Relaxed structures from a DFT study of a neutral O atom on P's site in clean InP(001)-2×4 with mixed dimers

They can include metastable forms and reference structures, such as a clean host or a free molecule. Learned potentials proposed many of the starting structures, and made any amorphous part.

A slab (H24In82OP81, net moment 1 μB), relaxed in r2SCAN+rVV10 with the first 56 atoms held:
188
Lattice="16.6476 0 0 0 16.6476 0 0 0 27.5" pbc="T T F"
H 0.994 0 6
H 3.168 0 6
H 7.33 0 6
H 9.317 0 6
H 11.492 0 6
H 15.654 0 6
H 3.168 4.162 6
H 5.155 4.162 6
H 7.33 4.162 6
H 11.492 4.162 6
H 13.479 4.162 6
H 15.654 4.162 6
H 0.994 8.324 6
H 3.168 8.324 6
H 7.33 8.324 6
H 9.317 8.324 6
H 11.492 8.324 6
H 15.654 8.324 6
H 3.168 12.486 6
H 5.155 12.486 6
H 7.33 12.486 6
H 11.492 12.486 6
H 13.479 12.486 6
H 15.654 12.486 6
P 2.081 0 6.929
P 6.243 0 6.929
P 10.405 0 6.929
P 14.567 0 6.929
P 2.081 4.162 6.929
P 6.243 4.162 6.929
P 10.405 4.162 6.929
P 14.567 4.162 6.929
P 2.081 8.324 6.929
P 6.243 8.324 6.929
P 10.405 8.324 6.929
P 14.567 8.324 6.929
P 2.081 12.486 6.929
P 6.243 12.486 6.929
P 10.405 12.486 6.929
P 14.567 12.486 6.929
In 2.081 2.081 8.4
In 6.243 2.081 8.4
In 10.405 2.081 8.4
In 14.567 2.081 8.4
In 2.081 6.243 8.4
In 6.243 6.243 8.4
In 10.405 6.243 8.4
In 14.567 6.243 8.4
In 2.081 10.405 8.4
In 6.243 10.405 8.4
In 10.405 10.405 8.4
In 14.567 10.405 8.4
In 2.081 14.567 8.4
In 6.243 14.567 8.4
In 10.405 14.567 8.4
In 14.567 14.567 8.4
P 0.02 2.104 9.866
P 4.183 2.066 9.888
P 8.344 2.111 9.866
P 12.508 2.066 9.887
P 0.02 6.217 9.862
P 8.344 6.214 9.865
P 4.181 6.281 9.879
P 12.508 6.281 9.879
P 4.181 10.349 9.886
P 0.02 10.429 9.866
P 8.344 10.435 9.866
P 12.507 10.351 9.887
P 0.02 14.538 9.86
P 8.344 14.537 9.862
P 4.176 14.603 9.872
P 12.512 14.603 9.873
In 0.096 4.163 11.349
In 4.212 4.185 11.34
In 12.529 4.185 11.34
In 0.045 8.32 11.311
In 8.368 8.326 11.305
In 4.181 12.479 11.301
In 12.557 12.48 11.302
In 0.045 16.641 11.31
In 8.368 16.645 11.304
In 4.229 0.006 11.385
In 12.606 0.007 11.384
In 8.42 4.161 11.361
In 4.259 8.304 11.424
In 12.577 8.305 11.424
In 0.095 12.486 11.352
In 8.418 12.488 11.362
P 6.282 12.484 12.749
P 6.318 0.004 12.815
P 10.467 0.005 12.77
P 2.14 4.162 12.834
P 6.327 4.2 12.809
P 14.647 4.163 12.789
P 2.113 8.319 12.821
P 10.425 8.299 12.828
P 2.137 12.491 12.834
P 10.503 12.485 12.796
P 14.649 12.492 12.79
P 2.108 16.634 12.818
P 10.462 4.2 12.854
P 6.361 8.298 12.873
P 14.673 8.321 12.865
P 14.677 16.636 12.861
In 6.32 2.102 14.249
In 10.457 2.076 14.248
In 6.287 14.544 14.241
In 10.492 14.572 14.242
In 2.09 2.074 14.288
In 14.689 2.102 14.287
In 2.12 6.238 14.304
In 14.661 6.213 14.303
In 2.092 10.409 14.294
In 6.326 10.436 14.256
In 10.454 10.411 14.257
In 14.687 10.436 14.294
In 14.69 14.535 14.319
In 2.089 14.56 14.32
In 6.483 6.226 14.372
In 10.297 6.254 14.372
O 8.39 6.217 15.59
P 4.208 2.1 15.679
P 12.57 2.1 15.678
P 8.389 2.189 15.713
P 4.267 6.218 15.69
P 12.515 6.22 15.689
P 4.213 10.427 15.686
P 8.39 10.378 15.729
P 12.568 10.427 15.687
P 4.206 14.538 15.718
P 8.389 14.546 15.655
P 12.574 14.54 15.717
P 0.065 2.087 15.851
P 0.067 6.225 15.865
P 0.066 10.42 15.856
P 0.066 14.55 15.899
In 8.391 8.092 16.927
In 8.39 4.418 17.021
In 4.187 0.015 17.11
In 8.387 0.012 17.082
In 12.606 0.016 17.11
In 4.189 8.328 17.099
In 12.606 8.329 17.1
In 4.233 4.151 17.18
In 12.536 4.152 17.178
In 4.238 12.463 17.208
In 8.393 12.507 17.195
In 12.531 12.465 17.207
In 0.064 8.328 17.345
In 0.063 0.016 17.372
In 0.071 4.147 17.383
In 0.071 12.465 17.418
P 6.34 8.195 18.433
P 10.449 8.198 18.427
P 6.299 16.588 18.508
P 10.486 16.589 18.498
P 6.376 4.261 18.592
P 10.399 4.263 18.596
P 6.342 12.524 18.691
P 10.436 12.525 18.698
P 2.212 0.064 18.823
P 14.572 0.066 18.832
P 2.214 4.105 18.844
P 14.564 4.107 18.833
P 2.206 8.374 18.795
P 14.579 8.375 18.807
P 2.222 12.419 18.878
P 14.557 12.421 18.867
In 3.241 6.256 19.778
In 13.538 6.254 19.777
In 3.244 14.581 19.796
In 13.535 14.581 19.797
In 6.508 2.062 19.927
In 10.275 2.059 19.924
In 6.517 10.283 19.931
In 10.275 10.281 19.935
In 3.482 2.079 19.971
In 13.297 2.087 19.964
In 3.479 10.356 19.99
In 13.307 10.365 19.988
In 6.051 6.274 20.236
In 10.729 6.279 20.234
In 6.058 14.613 20.273
In 10.72 14.619 20.268
In 8.389 7.428 21.286
In 8.389 15.823 21.296
P 8.392 1.717 21.617
P 8.393 9.962 21.629

A slab (H24In82OP81, net moment 1 μB), relaxed in r2SCAN+rVV10 with the first 56 atoms held:
188
Lattice="16.6476 0 0 0 16.6476 0 0 0 27.5" pbc="T T F"
H 0.994 0 6
H 3.168 0 6
H 7.33 0 6
H 9.317 0 6
H 11.492 0 6
H 15.654 0 6
H 3.168 4.162 6
H 5.155 4.162 6
H 7.33 4.162 6
H 11.492 4.162 6
H 13.479 4.162 6
H 15.654 4.162 6
H 0.994 8.324 6
H 3.168 8.324 6
H 7.33 8.324 6
H 9.317 8.324 6
H 11.492 8.324 6
H 15.654 8.324 6
H 3.168 12.486 6
H 5.155 12.486 6
H 7.33 12.486 6
H 11.492 12.486 6
H 13.479 12.486 6
H 15.654 12.486 6
P 2.081 0 6.929
P 6.243 0 6.929
P 10.405 0 6.929
P 14.567 0 6.929
P 2.081 4.162 6.929
P 6.243 4.162 6.929
P 10.405 4.162 6.929
P 14.567 4.162 6.929
P 2.081 8.324 6.929
P 6.243 8.324 6.929
P 10.405 8.324 6.929
P 14.567 8.324 6.929
P 2.081 12.486 6.929
P 6.243 12.486 6.929
P 10.405 12.486 6.929
P 14.567 12.486 6.929
In 2.081 2.081 8.4
In 6.243 2.081 8.4
In 10.405 2.081 8.4
In 14.567 2.081 8.4
In 2.081 6.243 8.4
In 6.243 6.243 8.4
In 10.405 6.243 8.4
In 14.567 6.243 8.4
In 2.081 10.405 8.4
In 6.243 10.405 8.4
In 10.405 10.405 8.4
In 14.567 10.405 8.4
In 2.081 14.567 8.4
In 6.243 14.567 8.4
In 10.405 14.567 8.4
In 14.567 14.567 8.4
P 4.174 2.044 9.873
P 12.514 2.046 9.873
P 0.027 2.126 9.881
P 8.338 2.127 9.878
P 0.024 6.216 9.869
P 8.341 6.213 9.869
P 4.176 6.28 9.875
P 12.512 6.279 9.874
P 0.026 10.411 9.878
P 4.174 10.368 9.872
P 8.339 10.417 9.878
P 12.514 10.367 9.873
P 0.02 14.539 9.863
P 8.344 14.536 9.864
P 4.176 14.602 9.873
P 12.512 14.602 9.873
In 0.042 0.002 11.306
In 8.368 0.002 11.301
In 4.183 4.158 11.305
In 12.558 4.163 11.306
In 0.07 8.302 11.343
In 8.346 8.303 11.337
In 0.092 12.481 11.348
In 4.181 12.484 11.305
In 12.553 12.484 11.305
In 4.229 0 11.39
In 12.603 0.001 11.388
In 0.125 4.186 11.388
In 8.396 4.183 11.393
In 4.233 8.329 11.391
In 12.605 8.323 11.391
In 8.417 12.482 11.36
P 6.319 0 12.818
P 10.465 0.004 12.772
P 6.25 4.188 12.797
P 10.502 4.157 12.801
P 14.655 4.166 12.793
P 10.464 8.329 12.779
P 2.134 12.488 12.834
P 6.282 12.48 12.752
P 10.501 12.48 12.799
P 14.646 12.491 12.79
P 2.105 16.638 12.818
P 2.18 4.207 12.89
P 2.146 8.282 12.869
P 6.287 8.293 12.869
P 14.68 8.318 12.868
P 14.675 16.638 12.862
In 10.471 6.246 14.24
In 6.28 14.541 14.242
In 10.491 14.57 14.239
In 2.098 2.079 14.285
In 6.314 2.1 14.251
In 10.461 2.076 14.258
In 14.686 2.104 14.289
In 14.719 6.212 14.313
In 2.098 10.404 14.29
In 6.311 10.428 14.254
In 10.458 10.403 14.262
In 14.683 10.435 14.292
In 14.68 14.536 14.317
In 2.085 14.56 14.316
In 6.102 6.214 14.361
In 2.298 6.247 14.451
P 8.33 6.219 15.63
P 8.389 2.124 15.723
P 12.571 2.102 15.691
P 4.21 2.154 15.681
O 4.223 6.225 15.652
P 12.581 6.22 15.711
P 4.209 10.356 15.69
P 8.385 10.439 15.729
P 12.568 10.43 15.697
P 4.197 14.536 15.719
P 8.388 14.543 15.652
P 12.567 14.543 15.724
P 0.066 2.089 15.847
P 0.063 10.416 15.85
P 0.129 6.223 15.873
P 0.058 14.548 15.891
In 4.196 8.116 16.929
In 4.246 4.355 17.005
In 4.179 0.039 17.1
In 12.601 0.017 17.123
In 8.392 8.283 17.092
In 12.605 8.337 17.117
In 8.384 16.626 17.096
In 12.538 4.145 17.201
In 8.402 4.227 17.194
In 4.229 12.431 17.19
In 8.387 12.535 17.205
In 12.522 12.47 17.215
In 0.046 8.326 17.342
In 0.053 0.014 17.358
In 0.057 4.146 17.385
In 0.055 12.461 17.404
P 6.253 8.171 18.442
P 10.489 8.249 18.517
P 6.283 16.569 18.506
P 10.484 16.582 18.521
P 6.299 4.24 18.602
P 2.265 4.154 18.73
P 10.445 4.224 18.697
P 2.251 8.307 18.681
P 6.324 12.512 18.68
P 10.43 12.55 18.714
P 2.196 0.066 18.807
P 14.573 0.061 18.834
P 14.582 8.389 18.83
P 14.568 4.093 18.86
P 2.203 12.409 18.858
P 14.552 12.423 18.87
In 3.256 6.246 19.821
In 13.564 6.253 19.793
In 3.227 14.577 19.781
In 13.536 14.581 19.809
In 6.412 2.035 19.945
In 3.45 2.116 19.893
In 3.435 10.313 19.884
In 6.393 10.275 19.937
In 10.263 2.022 19.984
In 13.302 2.059 20.007
In 10.254 10.335 19.981
In 13.297 10.384 20.009
In 6.074 6.248 20.253
In 10.759 6.288 20.287
In 6.033 14.591 20.26
In 10.723 14.629 20.303
In 8.398 7.428 21.297
In 8.354 15.803 21.3
P 8.33 1.699 21.623
P 8.315 9.957 21.605

A slab (H24In82OP81, net moment 1 μB), relaxed in r2SCAN+rVV10 with the first 56 atoms held:
188
Lattice="16.6476 0 0 0 16.6476 0 0 0 27.5" pbc="T T F"
H 0.994 0 6
H 3.168 0 6
H 7.33 0 6
H 9.317 0 6
H 11.492 0 6
H 15.654 0 6
H 3.168 4.162 6
H 5.155 4.162 6
H 7.33 4.162 6
H 11.492 4.162 6
H 13.479 4.162 6
H 15.654 4.162 6
H 0.994 8.324 6
H 3.168 8.324 6
H 7.33 8.324 6
H 9.317 8.324 6
H 11.492 8.324 6
H 15.654 8.324 6
H 3.168 12.486 6
H 5.155 12.486 6
H 7.33 12.486 6
H 11.492 12.486 6
H 13.479 12.486 6
H 15.654 12.486 6
P 2.081 0 6.929
P 6.243 0 6.929
P 10.405 0 6.929
P 14.567 0 6.929
P 2.081 4.162 6.929
P 6.243 4.162 6.929
P 10.405 4.162 6.929
P 14.567 4.162 6.929
P 2.081 8.324 6.929
P 6.243 8.324 6.929
P 10.405 8.324 6.929
P 14.567 8.324 6.929
P 2.081 12.486 6.929
P 6.243 12.486 6.929
P 10.405 12.486 6.929
P 14.567 12.486 6.929
In 2.081 2.081 8.4
In 6.243 2.081 8.4
In 10.405 2.081 8.4
In 14.567 2.081 8.4
In 2.081 6.243 8.4
In 6.243 6.243 8.4
In 10.405 6.243 8.4
In 14.567 6.243 8.4
In 2.081 10.405 8.4
In 6.243 10.405 8.4
In 10.405 10.405 8.4
In 14.567 10.405 8.4
In 2.081 14.567 8.4
In 6.243 14.567 8.4
In 10.405 14.567 8.4
In 14.567 14.567 8.4
P 0.02 2.099 9.864
P 4.17 2.057 9.883
P 8.344 2.113 9.868
P 12.52 2.058 9.885
P 0.02 6.216 9.863
P 8.344 6.215 9.865
P 4.174 6.281 9.878
P 12.515 6.28 9.879
P 0.02 10.434 9.865
P 4.169 10.357 9.883
P 8.344 10.433 9.868
P 12.519 10.358 9.884
P 0.02 14.539 9.863
P 8.344 14.537 9.863
P 4.176 14.603 9.875
P 12.512 14.603 9.876
In 8.369 -0.001 11.306
In 0.095 4.155 11.344
In 4.166 4.176 11.328
In 12.575 4.176 11.331
In 0.044 8.328 11.305
In 8.368 8.321 11.311
In 4.182 12.482 11.308
In 12.557 12.482 11.309
In 0.045 16.641 11.315
In 4.23 0.004 11.392
In 12.605 0.004 11.391
In 8.419 4.167 11.367
In 4.213 8.312 11.415
In 12.621 8.311 11.413
In 0.095 12.489 11.356
In 8.419 12.488 11.364
P 6.321 0.003 12.822
P 10.465 0.003 12.777
P 6.28 4.158 12.758
P 10.507 4.157 12.804
P 14.683 4.188 12.825
P 6.315 8.333 12.826
P 10.471 8.332 12.781
P 2.136 12.491 12.841
P 6.285 12.486 12.756
P 10.502 12.485 12.802
P 14.651 12.491 12.797
P 2.107 16.638 12.826
P 2.106 4.188 12.867
P 2.076 8.298 12.854
P 14.708 8.299 12.897
P 14.678 16.638 12.87
In 6.249 6.222 14.241
In 10.53 6.248 14.242
In 6.29 14.545 14.249
In 10.49 14.572 14.249
In 2.08 2.081 14.292
In 6.317 2.102 14.261
In 10.461 2.074 14.262
In 14.698 2.106 14.293
In 2.079 10.407 14.297
In 6.317 10.435 14.264
In 10.462 10.407 14.264
In 14.701 10.432 14.296
In 14.693 14.536 14.327
In 2.086 14.562 14.327
In 1.913 6.24 14.391
In 14.867 6.216 14.391
P 8.39 6.224 15.635
P 4.205 2.106 15.686
P 8.389 2.122 15.734
P 12.574 2.103 15.687
O 0.067 6.222 15.693
P 4.123 6.22 15.697
P 12.658 6.218 15.697
P 4.206 10.428 15.69
P 8.39 10.448 15.737
P 12.575 10.426 15.689
P 4.208 14.542 15.724
P 8.39 14.546 15.674
P 12.573 14.543 15.724
P 0.066 2.187 15.861
P 0.066 10.317 15.868
P 0.066 14.549 15.907
In 4.19 0.02 17.115
In 12.603 0.018 17.118
In 4.186 8.331 17.106
In 8.388 8.293 17.1
In 12.609 8.329 17.107
In 8.387 16.631 17.121
In 4.231 4.154 17.193
In 8.393 4.225 17.201
In 12.537 4.153 17.192
In 0.068 4.417 17.22
In 0.067 8.053 17.18
In 4.24 12.465 17.21
In 8.394 12.534 17.23
In 12.53 12.464 17.207
In 0.063 0.062 17.354
In 0.071 12.414 17.398
P 6.29 8.236 18.52
P 10.495 8.236 18.51
P 6.285 16.58 18.541
P 10.498 16.579 18.534
P 6.332 4.226 18.684
P 10.446 4.226 18.69
P 2.159 8.336 18.744
P 6.329 12.532 18.717
P 10.45 12.531 18.722
P 2.201 0.07 18.808
P 14.583 0.067 18.82
P 2.166 4.158 18.789
P 14.608 4.154 18.781
P 14.63 8.33 18.751
P 2.212 12.418 18.863
P 14.567 12.416 18.852
In 3.228 6.263 19.779
In 13.553 6.257 19.779
In 3.221 14.586 19.797
In 13.559 14.579 19.799
In 6.48 2.031 19.992
In 10.303 2.027 19.992
In 3.419 2.114 19.954
In 13.36 2.113 19.953
In 3.424 10.334 19.956
In 6.481 10.316 19.996
In 10.305 10.311 19.995
In 13.361 10.332 19.952
In 6.028 6.279 20.295
In 10.752 6.285 20.293
In 6.033 14.61 20.302
In 10.745 14.612 20.3
In 8.39 7.426 21.314
In 8.389 15.784 21.322
P 8.391 1.675 21.659
P 8.393 9.962 21.661

A slab (H24In82OP81, net moment 1 μB), relaxed in r2SCAN+rVV10 with the first 56 atoms held:
188
Lattice="16.6476 0 0 0 16.6476 0 0 0 27.5" pbc="T T F"
H 0.994 0 6
H 3.168 0 6
H 7.33 0 6
H 9.317 0 6
H 11.492 0 6
H 15.654 0 6
H 3.168 4.162 6
H 5.155 4.162 6
H 7.33 4.162 6
H 11.492 4.162 6
H 13.479 4.162 6
H 15.654 4.162 6
H 0.994 8.324 6
H 3.168 8.324 6
H 7.33 8.324 6
H 9.317 8.324 6
H 11.492 8.324 6
H 15.654 8.324 6
H 3.168 12.486 6
H 5.155 12.486 6
H 7.33 12.486 6
H 11.492 12.486 6
H 13.479 12.486 6
H 15.654 12.486 6
P 2.081 0 6.929
P 6.243 0 6.929
P 10.405 0 6.929
P 14.567 0 6.929
P 2.081 4.162 6.929
P 6.243 4.162 6.929
P 10.405 4.162 6.929
P 14.567 4.162 6.929
P 2.081 8.324 6.929
P 6.243 8.324 6.929
P 10.405 8.324 6.929
P 14.567 8.324 6.929
P 2.081 12.486 6.929
P 6.243 12.486 6.929
P 10.405 12.486 6.929
P 14.567 12.486 6.929
In 2.081 2.081 8.4
In 6.243 2.081 8.4
In 10.405 2.081 8.4
In 14.567 2.081 8.4
In 2.081 6.243 8.4
In 6.243 6.243 8.4
In 10.405 6.243 8.4
In 14.567 6.243 8.4
In 2.081 10.405 8.4
In 6.243 10.405 8.4
In 10.405 10.405 8.4
In 14.567 10.405 8.4
In 2.081 14.567 8.4
In 6.243 14.567 8.4
In 10.405 14.567 8.4
In 14.567 14.567 8.4
P 4.173 2.045 9.869
P 12.514 2.046 9.87
P 0.02 2.106 9.864
P 8.343 2.115 9.863
P 0.022 6.215 9.86
P 8.327 6.249 9.887
P 4.196 6.312 9.898
P 12.51 6.276 9.871
P 4.195 10.329 9.899
P 0.022 10.431 9.864
P 8.328 10.404 9.887
P 12.512 10.373 9.87
P 0.02 14.539 9.86
P 8.343 14.536 9.861
P 4.175 14.599 9.871
P 12.512 14.603 9.872
In 8.365 0.001 11.3
In 4.186 4.17 11.288
In 8.413 4.176 11.347
In 12.553 4.161 11.304
In 0.081 8.32 11.305
In 4.185 12.472 11.287
In 8.416 12.479 11.347
In 12.554 12.487 11.304
In 0.044 16.644 11.306
In 4.23 0 11.386
In 12.603 0.002 11.384
In 0.097 4.163 11.35
In 8.189 8.327 11.416
In 12.573 8.326 11.379
In 0.097 12.487 11.351
In 4.42 8.319 11.498
P 6.281 4.235 12.736
P 6.283 12.411 12.734
P 6.317 0.006 12.815
P 10.465 0.007 12.766
P 2.141 4.172 12.827
P 10.497 4.168 12.79
P 14.649 4.168 12.785
P 2.175 8.314 12.801
O 6.328 8.342 12.754
P 10.406 8.331 12.754
P 14.678 8.316 12.838
P 2.142 12.484 12.827
P 10.499 12.479 12.791
P 14.649 12.491 12.786
P 2.106 16.638 12.816
P 14.676 16.64 12.859
In 6.28 6.452 14.043
In 6.317 10.213 14.07
In 6.314 2.148 14.224
In 10.46 2.086 14.242
In 10.488 6.262 14.23
In 10.46 10.393 14.244
In 6.285 14.507 14.209
In 10.492 14.57 14.227
In 2.089 2.086 14.279
In 14.686 2.109 14.282
In 2.095 6.25 14.307
In 14.685 6.221 14.301
In 2.096 10.393 14.279
In 14.687 10.423 14.274
In 14.685 14.537 14.311
In 2.089 14.556 14.306
P 4.253 6.265 15.636
P 8.335 6.275 15.566
P 4.256 10.38 15.608
P 8.341 10.399 15.641
P 8.382 14.541 15.63
P 4.212 2.112 15.667
P 8.381 2.134 15.7
P 12.568 2.106 15.678
P 12.57 6.225 15.705
P 12.57 10.421 15.675
P 4.212 14.533 15.696
P 12.57 14.543 15.711
P 0.063 2.091 15.845
P 0.066 10.41 15.838
P 0.065 6.232 15.876
P 0.064 14.55 15.884
In 4.195 0.015 17.087
In 12.598 0.019 17.104
In 4.268 4.183 17.14
In 8.359 4.257 17.135
In 4.188 8.338 17.095
In 8.383 8.302 17.084
In 12.599 8.339 17.11
In 4.27 12.428 17.142
In 8.363 12.499 17.139
In 8.374 16.629 17.072
In 12.523 4.148 17.189
In 12.526 12.462 17.189
In 0.056 0.015 17.355
In 0.064 4.146 17.386
In 0.06 8.338 17.354
In 0.067 12.458 17.387
P 6.29 8.254 18.517
P 10.481 8.255 18.505
P 6.29 16.579 18.507
P 10.476 16.587 18.492
P 6.338 4.227 18.668
P 10.41 4.232 18.653
P 6.339 12.521 18.669
P 10.413 12.517 18.655
P 2.208 0.056 18.794
P 14.569 0.062 18.824
P 2.236 4.117 18.806
P 14.557 4.099 18.845
P 2.209 8.384 18.8
P 14.575 8.383 18.823
P 2.238 12.402 18.807
P 14.559 12.42 18.847
In 3.24 6.26 19.788
In 13.54 6.251 19.789
In 3.239 14.565 19.752
In 13.528 14.575 19.777
In 3.464 2.071 19.943
In 6.465 2.022 19.977
In 10.266 2.027 19.96
In 13.292 2.067 19.979
In 6.483 10.333 19.997
In 10.29 10.334 19.99
In 3.471 10.379 19.979
In 13.306 10.386 19.981
In 10.709 14.6 20.234
In 6.047 6.284 20.273
In 10.727 6.283 20.26
In 6.04 14.599 20.254
In 8.39 7.448 21.315
In 8.378 15.778 21.291
P 8.375 1.668 21.643
P 8.39 9.985 21.666

A slab (H24In82OP81, net moment 1 μB), relaxed in r2SCAN+rVV10 with the first 56 atoms held:
188
Lattice="16.6476 0 0 0 16.6476 0 0 0 27.5" pbc="T T F"
H 0.994 0 6
H 3.168 0 6
H 7.33 0 6
H 9.317 0 6
H 11.492 0 6
H 15.654 0 6
H 3.168 4.162 6
H 5.155 4.162 6
H 7.33 4.162 6
H 11.492 4.162 6
H 13.479 4.162 6
H 15.654 4.162 6
H 0.994 8.324 6
H 3.168 8.324 6
H 7.33 8.324 6
H 9.317 8.324 6
H 11.492 8.324 6
H 15.654 8.324 6
H 3.168 12.486 6
H 5.155 12.486 6
H 7.33 12.486 6
H 11.492 12.486 6
H 13.479 12.486 6
H 15.654 12.486 6
P 2.081 0 6.929
P 6.243 0 6.929
P 10.405 0 6.929
P 14.567 0 6.929
P 2.081 4.162 6.929
P 6.243 4.162 6.929
P 10.405 4.162 6.929
P 14.567 4.162 6.929
P 2.081 8.324 6.929
P 6.243 8.324 6.929
P 10.405 8.324 6.929
P 14.567 8.324 6.929
P 2.081 12.486 6.929
P 6.243 12.486 6.929
P 10.405 12.486 6.929
P 14.567 12.486 6.929
In 2.081 2.081 8.4
In 6.243 2.081 8.4
In 10.405 2.081 8.4
In 14.567 2.081 8.4
In 2.081 6.243 8.4
In 6.243 6.243 8.4
In 10.405 6.243 8.4
In 14.567 6.243 8.4
In 2.081 10.405 8.4
In 6.243 10.405 8.4
In 10.405 10.405 8.4
In 14.567 10.405 8.4
In 2.081 14.567 8.4
In 6.243 14.567 8.4
In 10.405 14.567 8.4
In 14.567 14.567 8.4
P 4.174 2.046 9.87
P 12.514 2.045 9.87
P 0.02 2.107 9.864
P 8.344 2.111 9.864
P 8.341 6.211 9.862
P 0.043 6.26 9.893
P 4.156 6.31 9.896
P 12.515 6.277 9.873
P 4.154 10.338 9.895
P 0.043 10.386 9.897
P 8.341 10.437 9.864
P 12.517 10.371 9.871
P 0.02 14.537 9.861
P 8.344 14.537 9.862
P 4.176 14.602 9.872
P 12.512 14.603 9.872
In 8.367 -0.001 11.301
In 0.098 4.174 11.333
In 4.176 4.171 11.29
In 12.557 4.159 11.305
In 8.329 8.323 11.298
In 0.1 12.475 11.334
In 4.175 12.475 11.291
In 12.557 12.486 11.305
In 0.046 16.644 11.308
In 4.227 0.001 11.388
In 12.603 0.001 11.385
In 8.415 4.163 11.362
In 0.247 8.32 11.435
In 12.648 8.325 11.38
In 8.415 12.489 11.362
In 4.037 8.325 11.49
P 6.277 4.165 12.745
P 10.469 8.329 12.744
P 6.277 12.476 12.745
P 6.319 0.005 12.815
P 10.465 0.006 12.77
P 2.135 4.243 12.821
P 10.502 4.16 12.794
P 14.654 4.172 12.782
O 2.125 8.31 12.77
P 6.243 8.33 12.797
P 2.136 12.409 12.823
P 10.502 12.482 12.794
P 14.654 12.484 12.781
P 2.107 16.638 12.821
P 14.751 8.315 12.851
P 14.675 16.639 12.859
In 2.096 6.454 14.142
In 2.095 10.18 14.115
In 6.318 2.111 14.245
In 6.285 6.232 14.229
In 10.493 6.258 14.224
In 6.315 10.418 14.247
In 10.462 10.393 14.24
In 6.287 14.54 14.229
In 10.492 14.571 14.235
In 2.088 2.122 14.265
In 10.461 2.08 14.252
In 14.685 2.111 14.278
In 14.691 6.219 14.308
In 14.69 10.423 14.282
In 2.089 14.517 14.291
In 14.685 14.53 14.303
P 8.39 6.231 15.64
P 4.165 6.262 15.644
P 4.166 10.382 15.615
P 8.388 14.545 15.648
P 4.202 2.111 15.668
P 8.389 2.126 15.72
P 12.571 2.103 15.683
P 12.574 6.225 15.705
P 8.39 10.439 15.712
P 12.571 10.418 15.676
P 4.2 14.532 15.698
P 12.573 14.54 15.711
P 0.068 2.099 15.834
P 0.112 6.271 15.814
P 0.112 10.37 15.779
P 0.068 14.54 15.87
In 4.177 0.015 17.088
In 12.604 0.014 17.108
In 4.207 4.177 17.149
In 4.192 8.339 17.1
In 8.387 8.303 17.1
In 12.602 8.338 17.114
In 4.205 12.43 17.148
In 8.387 16.627 17.094
In 12.529 4.148 17.191
In 8.39 4.223 17.194
In 8.391 12.53 17.193
In 12.526 12.459 17.191
In 0.066 0.012 17.337
In 0.091 4.176 17.344
In 0.059 8.338 17.34
In 0.092 12.428 17.344
P 6.288 8.251 18.52
P 10.49 8.253 18.519
P 6.281 16.579 18.502
P 10.492 16.575 18.513
P 6.313 4.226 18.654
P 10.439 4.22 18.694
P 6.313 12.51 18.651
P 10.438 12.532 18.695
P 2.2 0.057 18.799
P 14.586 0.057 18.81
P 2.213 4.116 18.837
P 14.582 4.113 18.819
P 2.202 8.384 18.802
P 14.583 8.383 18.818
P 2.212 12.407 18.84
P 14.579 12.402 18.819
In 3.235 6.265 19.793
In 13.556 6.25 19.788
In 3.233 14.57 19.765
In 13.568 14.561 19.771
In 6.465 2.022 19.969
In 10.295 2.013 19.984
In 3.455 2.067 19.96
In 13.331 2.074 19.969
In 6.476 10.334 19.997
In 10.301 10.333 20.002
In 3.462 10.375 19.983
In 13.321 10.387 19.983
In 6.044 14.589 20.237
In 6.046 6.276 20.271
In 10.746 6.288 20.284
In 10.753 14.607 20.277
In 8.391 7.444 21.313
In 8.387 15.767 21.287
P 8.374 1.658 21.637
P 8.386 9.981 21.663
